Calculated properties

vdW-DF3-opt2 predicts that a (110) slab of Ta₃Mo [Fm-3m, No. 225] (t_film = 9.2 Å) has a DOS near EF (about ±0.2 eV) of 1.017 states/eV per atom. PBEsol predicts that a (100) slab of FeNbGe₂ [P4/nmm, No. 129] (t_film = 5.4 Å) has a DOS near EF (about ±0.2 eV) of 0.703 states/eV per atom, a DOS spin polarization near EF of 7.52 % and a largest local spin magnetic moment μ_spin of 2.215 Bohr magnetons. LDA predicts that a (110) slab of Ru₂Al₃ [I4/mmm, No. 139] (t_film = 4.3 Å) has a DOS near EF (about ±0.2 eV) of 0.984 states/eV per atom. LDA gives a (11-20) slab of FeCoNi₃ [R3m, No. 160] (t_film = 4.9 Å) a DOS near EF (about ±0.2 eV) of 1.306 states/eV per atom, a DOS spin polarization near EF of -73.26 % and a largest local spin magnetic moment μ_spin of 2.996 Bohr magnetons. r2SCAN gives a (10-11) film of RhPt (thickness ≈ 9 Å, indexed as {533} in the underlying cubic cell, Co substituted for the outermost Pt) a DOS near EF (about ±0.2 eV) of 1.274 states/eV per atom, a DOS spin polarization near EF of -4.19 % and a largest local spin magnetic moment μ_spin of 2.300 Bohr magnetons. r2SCAN+SOC predicts that a (10-10) slab of La₃Te₂S [P-3m1, No. 164] (t_film = 11.2 Å) has a DOS near EF (about ±0.2 eV) of 0.801 states/eV per atom. optB88-vdW predicts that the (100) surface of PdZrAs2 [P4/nmm] (3.9 Å film) (remark: doubtful) has a DOS near EF (about ±0.2 eV) of 0.371 states/eV per atom. HSE06 gives Ru₂NiCu [P4/mmm, No. 123] a DOS near EF (about ±0.2 eV) of 0.728 states/eV per atom and an average vF of 4.894 10⁵ m/s. rMS-RPBEl gives NbRu₃ [P6₃/mmc, No. 194] a DOS near EF (about ±0.2 eV) of 1.335 states/eV per atom. LDA predicts that a (11-20) slab of Ca₂NiCu [R3m, No. 160] (t_film = 8.1 Å) has a DOS near EF (about ±0.2 eV) of 0.729 states/eV per atom. HSE06 gives a (110) slab of CrIrAl₂ [Fm-3m, No. 225] (t_film = 8.5 Å) a DOS near EF (about ±0.2 eV) of 0.263 states/eV per atom, a DOS spin polarization near EF of -12.11 % and a largest local spin magnetic moment μ_spin of 3.662 Bohr magnetons. N12 predicts that a (101) slab of Ti₃Pd₂ [P4/mmm, No. 123] (t_film = 11.2 Å) has a DOS near EF (about ±0.2 eV) of 1.429 states/eV per atom, a DOS spin polarization near EF of 2.72 % and a largest local spin magnetic moment μ_spin of 0.480 Bohr magnetons.